Mg7Sn (space group I4/mmm) was studied in DFT (PBEsol), where its density of electronic states g(E) within roughly 0.2 eV on either side of the Fermi level equals 0.367 states/eV per atom, its isotropic shear modulus μ (Hill approximation) equals 23.08 GPa, its E_VRH equals 58.22 GPa, its C11 equals 70.68 GPa, its C12 equals 26.90 GPa and its C13 equals 24.11 GPa. The Cs_Ba defect in cubic BaFeO3 (site fraction 1/8) was studied in HSE06 hybrid DFT, where its net spin magnetic moment per cell equals 31 μ_B and its largest local spin magnetic moment μ_spin equals 3.712 μ_B. Within DFT (PBEsol), the neutral Si_V defect (site 1 of 5) in V12NiSi3 (space group Pmmm) (32-site supercell, all Δμ = 0 relative to the elemental phases) is found to have an energy of formation of -0.77 eV. Within r2SCAN+SOC, Ru3GaAl2 (space group Cmmm) is found to have a density of electronic states g(E) within roughly 0.2 eV on either side of the Fermi level of 0.772 states/eV per atom. The (110) facet of KNa2Sb (space group Fm-3m) (film 8.2 angstroms in thickness) was studied in MACE-MPA-0 (machine-learned potential), where its surface energy σ equals 0.34 J m-2. Within DFT-LDA, Zr3Mn2Zn (space group P4/mmm) is found to have a calculated band-gap energy of 0.00 eV. The (110) facet of Sc8AgGa2 (space group C2/m) (film 4.4 angstroms in thickness) was studied in HSE12 (remark: doubtful: it includes the strain energy of another functional's geometry), where its surface energy σ equals 1.15 J m-2. The (11-20) facet of GaAl2N2P (space group P3m1) (film 6.7 angstroms in thickness) was studied in HSE06 hybrid DFT, where its IP equals 5.49 eV. The (010) facet of La3PtCu (space group C2/m) (film 8.1 angstroms in thickness) was studied in r2SCAN meta-GGA, where its average nearest-neighbour interatomic distance equals 2.768 angstrom, its slab thickness d between the centres of the outermost atoms equals 6.298 angstrom and its shortest interatomic contact equals 2.469 angstrom. CsK5S6 (space group Amm2) was studied in PET-OMAD-S (machine-learned potential), where its V/N equals 31.0 Å^3/atom. The (001) surface of Zr2CuGe4 (space group Cmcm) (9.4 Å film) was studied in SG4 (remark: doubtful: it includes the strain energy of another functional's geometry), where its surface energy σ equals 1.78 J m-2. Within HSEsol, the Ca_La defect in MgLaIr2Ge2 (space group P-3m1) (site fraction 1/6) is found to have a density of electronic states g(E) within roughly 0.4 eV on either side of the Fermi level of 0.358 states/eV per atom. Mg3WN4 (space group C2/m) was studied in r2SCAN meta-GGA, where its V/N equals 12.1 Å^3/atom. Within DFT-LDA, the (101) facet of Ru2CoCuAl2 (space group P4/mmm) (film 8.3 angstroms in thickness) is found to have a density of electronic states g(E) within roughly 0.2 eV on either side of the Fermi level of 1.087 states/eV per atom. Within SevenNet-0 (machine-learned potential), ScPt2Zn (space group I-4m2) is found to have an isotropic shear modulus μ (Hill approximation) of 25.30 GPa, an E_VRH of 72.15 GPa, a C11 of 203.5 GPa, a C12 of 167.6 GPa, a C13 of 139.3 GPa and a C33 of 179.0 GPa. Within HSE06 hybrid DFT, the (110) facet of TaIr (space group P4/mmm) (film 6.0 angstroms in thickness) is found to have a density of electronic states g(E) within roughly 0.2 eV on either side of the Fermi level of 0.928 states/eV per atom. The Pb_Al defect (site 3 of 3) in Al4CO4 (space group Cmc21) (12.5% Pb doping) was studied in DFT-LDA (remark: doubtful), where its calculated largest gap near EF equals 1.537 eV. Within HSE06 hybrid DFT, the neutral V_Ti defect in Ti3Co2Al3 (space group P-62m) (24-atom supercell) is found to have a density of electronic states g(E) within roughly 0.4 eV on either side of the Fermi level of 0.452 states/eV per atom. YAgSnTe3 (space group P21/m) was studied in r2SCAN+SOC (remark: doubtful: it includes the strain energy of another functional's geometry), where its formation enthalpy equals -0.76 eV per atom. BiO2 (space group C2/c) was studied in r2SCAN meta-GGA, where its shortest interatomic contact equals 2.090 angstrom. Within HSE06 hybrid DFT, TiMnRh2 (space group P4/mmm) is found to have a calculated band-gap energy of 0.00 eV. The neutral V_Zn defect (site 3 of 3) in ordered Mg0.5Zn0.5Se (space group Cm) (24-site supercell, all Δμ = 0 relative to the elemental phases) was studied in PET-OMat-S (machine-learned potential), where its energy of formation equals 3.47 eV. Within HSE06 hybrid DFT, the (11-20) facet of ZnAlPS (space group R3m) (film 5.7 angstroms in thickness) is found to have an IP of 6.14 eV. Within SevenNet-0 (machine-learned potential), LaNiCuAl2 (space group P4/nmm) is found to have a B0 of 87 GPa. Within DFT (PBEsol), SrCoGe2O6 (space group C2/c) is found to have a θD from the mean sound velocity of 414.2 K. Within r2SCAN+rVV10, the Ti_Mo defect in TaWMo2N4 (space group P-3m1) (site fraction 1/8) is found to have a substitution energy of -3.48 eV. WRh5 (space group Amm2) was studied in HSE06 hybrid DFT, where its density of electronic states g(E) within roughly 0.2 eV on either side of the Fermi level equals 0.738 states/eV per atom. Within EAM (force field), the (0001) facet of AgCu2Al4 (space group R-3m) (film 15.3 angstroms in thickness) is found to have a surface energy σ of 0.90 J m-2. Within r2SCAN meta-GGA, Ta4NbMo2C7 (space group Cm) is found to have a density of electronic states g(E) within roughly 0.4 eV on either side of the Fermi level of 0.384 states/eV per atom. Within HISS, the Cd_Pd defect in Y3PdAg2 (space group P-3m1) (site fraction 1/6) is found to have a density of electronic states g(E) within roughly 0.4 eV on either side of the Fermi level of 0.537 states/eV per atom. The (10-11) surface of Nb6Ru7 (space group R-3m) (8.7 Å film) was studied in DFT (PBEsol), where its density of electronic states g(E) within roughly 0.2 eV on either side of the Fermi level equals 1.036 states/eV per atom. The (110) facet of Ca2Nb2O7 (space group C2/m) (film 10.9 angstroms in thickness) was studied in sX-LDA, where its electron affinity (EA) equals 2.54 eV.